{"formula": "Al2CTe", "sg": "R3m", "case": "(11-20) surface, 3.6 Å film", "xc": "PBEsol", "electron affinity χ [eV]": 3.61}
{"formula": "cubic GaN(110) slab", "case": "8.0 Å slab", "observed": "GaN (P63mc): electron affinity = 4.1 eV (n-type)", "xc": "BLYP", "electron affinity χ [eV]": 4.16}
{"formula": "Mg2SiO4(010) slab", "sg": "No. 55", "case": "4.4 Å slab", "xc": "PBEsol", "electron affinity χ [eV]": 2.36}
{"formula": "r-BN", "sg": "R3m", "case": "sheet, 1 layer", "observed": "BN (cubic, F-43m): electron affinity = -0.3 eV", "xc": "rev-vdW-DF2", "electron affinity χ [eV]": 1.68}
{"formula": "MgO", "sg": "Fm-3m", "case": "(110) surface, 10.5 Å film", "observed": "MgO (Fm-3m): electron affinity = 0.85 eV", "xc": "PBE0@PBE", "electron affinity χ [eV]": 2.04}
{"formula": "InGaAl2P4", "sg": "Cm", "case": "(010) surface, 9.8 Å film", "xc": "r²SCAN", "electron affinity χ [eV]": 4.43}
{"formula": "Mg4ZnO5(100) slab", "sg": "No. 12", "case": "12.9 Å slab", "xc": "r²SCAN", "electron affinity χ [eV]": 3.85}
{"formula": "MgCu2O3", "sg": "Pmmn", "case": "(100) surface, 8.1 Å film", "xc": "PBE", "electron affinity χ [eV]": 4.40}
{"formula": "Ge2IBr3", "case": "2D slab", "xc": "HSE06", "electron affinity χ [eV]": 3.74}
{"formula": "β-PbO", "sg": "No. 57", "case": "2D slab, 1 layer thick", "xc": "rev-vdW-DF2", "electron affinity χ [eV]": 2.30}
{"formula": "MgSiAs2", "sg": "Pna21", "case": "(010) surface, 4.2 Å film", "xc": "HSE06@PBE", "electron affinity χ [eV]": 3.90}
{"formula": "TlAlPAs(010) slab", "sg": "No. 6", "case": "10.4 Å slab", "xc": "LDA", "electron affinity χ [eV]": 4.54}
{"formula": "Sb2S3", "sg": "No. 164", "case": "2D slab, 1 layer thick", "xc": "LDA", "electron affinity χ [eV]": 5.29}
{"formula": "B2NP(11-20) slab", "sg": "No. 160", "case": "5.8 Å slab", "xc": "HSE06", "electron affinity χ [eV]": 3.78}
{"formula": "In2Ga4SeS5", "sg": "Cm", "case": "sheet, 2 layers", "xc": "PBE+D3", "remark": "doubtful", "electron affinity χ [eV]": 4.30}
{"formula": "zinc-blende AlP(110) slab", "case": "5.8 Å slab", "xc": "PBE0@PBE", "electron affinity χ [eV]": 4.67}